r²SCAN+D3(BJ)-ATM run on SrZn in Pnma finished: ΔHf = -0.2 eV atom⁻¹
MS-B86bl run on AgPt3AlGa in Pmc21, No. 26 (remark: doubtful: it includes the strain energy of another functional's geometry) finished: ΔHf = -0.6 eV atom⁻¹
PET-MAD-S 1.6+D3(BJ) (machine-learned potential) run on Cu4Al4Te3SeS4 in P1, No. 1 finished: ΔHf = -0.7 eV atom⁻¹
r2SCAN run on ZrTiCo2Ge2 in Pmn21, No. 31 finished: ΔHf = -0.6 eV atom⁻¹
HSE06 run on Nb5VW4 in P4/mmm, No. 123 (remark: doubtful: it includes the strain energy of another functional's geometry) finished: ΔHf = 0.0 eV atom⁻¹
r2SCAN run on In4Ga2SbP5 in C2/m, No. 12 finished: ΔHf = 0.0 eV atom⁻¹
PBEsol run on Ba4Hg2AsP3 in P1, No. 1 finished: ΔHf = -0.9 eV atom⁻¹
PBEsol run on PuTa2Rh9 in P-3m1, No. 164 finished: ΔHf = -0.5 eV atom⁻¹
PET-OMat-S (machine-learned potential) run on V8Mo3WNi4 in I4/mmm finished: ΔHf = -0.1 eV atom⁻¹
MS-B86bl run on Hf6ZrTiN2 in Fm-3m, No. 225 finished: ΔHf = -0.7 eV atom⁻¹
r²SCAN+SOC run on Ti6Pt7Al16 in Fm-3m, No. 225 (remark: doubtful: it includes the strain energy of another functional's geometry) finished: ΔHf = -0.9 eV atom⁻¹
PET-OMAD-S (machine-learned potential) run on Sc6Ir5Pt in Cmmm, No. 65 finished: ΔHf = -1.0 eV atom⁻¹
MACE-MPA-0 (machine-learned potential) run on TiCoAl in Cmcm, No. 63 finished: ΔHf = -0.5 eV atom⁻¹
HSE06 run on Sc2Au3Ag in P4mm, No. 99 (remark: doubtful: it includes the strain energy of another functional's geometry) finished: ΔHf = -0.8 eV atom⁻¹
LDA run on Sr2Pt2Al3GaSi2 in C2, No. 5 (remark: doubtful: it includes the strain energy of another functional's geometry) finished: ΔHf = -0.8 eV atom⁻¹
PET-OMat-S (machine-learned potential) run on SbNbSe4 in C2/m, No. 12 (remark: doubtful: it includes the strain energy of another functional's geometry) finished: ΔHf = -0.5 eV atom⁻¹
PET-OMat-S (machine-learned potential) run on La7NdRh2Ag6 in Fmm2, No. 42 finished: ΔHf = -0.4 eV atom⁻¹
PET-OMat-S (machine-learned potential) run on Ti5Co6Ni in Immm, No. 71 finished: ΔHf = -0.4 eV atom⁻¹
PBEsol run on Zr3VS8 in R-3m, No. 166 (remark: doubtful: it includes the strain energy of another functional's geometry) finished: ΔHf = -1.3 eV atom⁻¹
PET-OMat-S (machine-learned potential) run on Ti4Rh8Ni3Pd in I4/mmm finished: ΔHf = -0.6 eV atom⁻¹
r²SCAN-L run on Ti2WP2 in P4/mbm, No. 127 finished: ΔHf = -0.8 eV atom⁻¹
SCAN+rVV10 run on Zn4Hg4SeSTe6 in Cm (remark: doubtful: it includes the strain energy of another functional's geometry) finished: ΔHf = -0.3 eV atom⁻¹
r2SCAN run on Ge5S2Se2Te in Cm, No. 8 (remark: doubtful: it includes the strain energy of another functional's geometry) finished: ΔHf = -0.1 eV atom⁻¹
rVV10 run on PdF4 in Cmce, No. 64, ultrathin sheet, layer count 1 finished: ΔHf = -1.2 eV atom⁻¹
r2SCAN run on PdPt3Au2Zn2 in I4mm finished: ΔHf = -0.3 eV atom⁻¹
rev-vdW-DF2 run on Sc3Pt2Ag3 in P-62m, No. 189 (remark: doubtful: it includes the strain energy of another functional's geometry) finished: ΔHf = -0.7 eV atom⁻¹
vdW-DF-C09 run on NaLiMnBr4 in I-4 (remark: doubtful: it includes the strain energy of another functional's geometry) finished: ΔHf = -1.4 eV atom⁻¹
PET-MAD-S 1.6+D3(BJ) (machine-learned potential) run on BeZnCuGaS4 in I-4 finished: ΔHf = -1.0 eV atom⁻¹
PBEsol run on CuAu5Ag2In6Sn2 in Fmm2, No. 42 finished: ΔHf = -0.1 eV atom⁻¹
HSE06 run on HfTa2MoC4 in C2/m, No. 12 (remark: doubtful: it includes the strain energy of another functional's geometry) finished: ΔHf = -0.6 eV atom⁻¹
HSE06 run on V5Ni in Cmmm, No. 65 (remark: doubtful: it includes the strain energy of another functional's geometry) finished: ΔHf = 0.0 eV atom⁻¹
OFR2 run on W5Mo in P4/mmm (remark: doubtful: it includes the strain energy of another functional's geometry) finished: ΔHf = 0.0 eV atom⁻¹